According to DFT-HSE06, substitutional F on the O site next to substitutional Y on the Hf site (F_O–Y_Hf) in ordered Hf0.5Zr0.5O2 in Pc, #7 (polar orthorhombic phase, Hf and Zr in alternate (001) planes, charge -1, spin 1/2, on the O site with 1 Hf and 2 Zr at a mean 2.11 Å, about C1 symmetry, nucleus: O with 2 Zr at 2.03 to 2.22 Å, 1 Hf at 2.11 Å and 1 Y at 3.00 Å, 2.22 Å from the atom with the most spin) (remark: this charge is never the stable one) has a principal ¹⁷O hyperfine value (smallest in size) of -0.15 MHz, a principal ¹⁷O hyperfine value (middle in size) of 0.33 MHz, a principal ¹⁷O hyperfine value (largest in size) of -12.9 MHz and a core-polarization part of the isotropic ¹⁷O hyperfine coupling of 2.67 MHz.

At the DFT-r2SCAN level, InN (P63mc) at a doping level of 2.0×10²¹ cm⁻³ (6.25% substitution of N by O) (periodic neutral impurities, r2SCAN lattice of the undoped host, spin-orbit coupling neglected) (remark: not checked against measurements) shows a number of free electrons per dopant of 1.

According to DFT-r2SCAN, an O atom (bonded to 2 Ga; 3.57 Å from the defect) at interstitial H (charge +1; as a hydroxyl; nearest metals Ga at 2.5 Å, In at 2.6 Å, Ga at 2.6 Å, Ga at 2.7 Å and In at 2.8 Å) in amorphous In-Ga-O with In:Ga = 1:5 (remark: such values missed their lab check; a learned potential made the glass; the sign means little, as η is near 1) has a quadrupole coupling C_Q of ¹⁷O of -4.84 MHz and a field-gradient asymmetry η of 0.94.

According to DFT-HSE06, substitutional vanadium on the Ti site in tetragonal SrTiO3 (charge -1, spin 1, about C1 symmetry, nucleus: Ti with 6 O at 1.85 to 2.04 Å, 3.87 Å from the atom with the most spin) (remark: hardly checked against measurements for such a metal; some of the distortion may be the host's own) has a principal ⁴⁷Ti hyperfine value (smallest in size) of 0.98 MHz, a principal ⁴⁷Ti hyperfine value (middle in size) of 1.30 MHz, a principal ⁴⁷Ti hyperfine value (largest in size) of 1.33 MHz and a core-polarization part of the isotropic ⁴⁷Ti hyperfine coupling of 0.71 MHz.

According to r2SCAN-D4//ωB97X-D3(BJ), the gas-phase dissociative electron attachment e⁻ + ScEt2(OH) → ScEt(OH)⁻ + C2H5 (remark: not checked against measurements) has a thermochemical threshold energy at 0 K of 2.10 eV.

At the rev-vdW-DF2 level, a 5-layer stack of H-MoTe2 in AbA BcB AbA CaC AbA stacking (stacking notation starts at the bottom, capitals mark anions) (remark: not checked against measurements; sensitive to the choice of valence shells) shows a spacing between the facing atomic planes of layers 1 and 2 (from the bottom) of 3.441 Å, a spacing between the facing atomic planes of layers 2 and 3 (from the bottom) of 3.443 Å, a spacing between the facing atomic planes of layers 3 and 4 (from the bottom) of 3.444 Å and a spacing between the facing atomic planes of layers 4 and 5 (from the bottom) of 3.444 Å.

At the transition-state theory on HSE06-D3(BJ)//r2SCAN+rVV10 with a CCSD(T) cluster correction level, the etch step H(g) → H (on its neighbour Si), with the surface's Si-Si parted (the first reaction of H• near the Si-Si back bond of (*GeCl)(*Si)2SiCl) on Si0.5Ge0.5(100)-(2×1) with its dimer atoms each bearing one Cl (near the site: one Si atom starts bonded to Si at 2.36, Si at 2.36, Si at 2.39, Ge at 2.41 Å, 1.22 nm² cell) (remark: this method missed its lab check on barriers; another bond may react more easily; one random arrangement of the alloy; semilocal DFT tends to lower or remove radicals' barriers; the saddle may be that of another motion) shows a log10 of the rate of crossing the barrier in s⁻¹ (from the gas at 1 Torr, per free site, 25 °C) of 4.3, a log10 of the rate of crossing the barrier in s⁻¹ (from the gas at 1 Torr, per free site, 250 °C) of 4.7 and a log10 of the rate of crossing the barrier in s⁻¹ (from the gas at 1 Torr, per free site, 600 °C) of 5.0.

At the DFT-r2SCAN level, a nitrogen dangling bond with two Si neighbours and one Ga neighbour plus an added F atom, near the interface of Si3N4 grown on the polar faces of Al0.25Ga0.75N (1.3 Å into a-Si3N4 from interface 1, where Si3N4 meets the metal-polar (0001) face of Al0.25Ga0.75N) (remark: one site in one model; one charge is only metastable; the glass itself may hold the carrier; a lower structure may be missing; the passivant also bonds to other atoms; the passivant doesn't stay bonded at the defect; the defect moves or rebonds away from this site; the same calculation in HSE06 missed its lab check) shows a transition level above valence band of Al0.25Ga0.75N (0/-1) of -0.35 eV.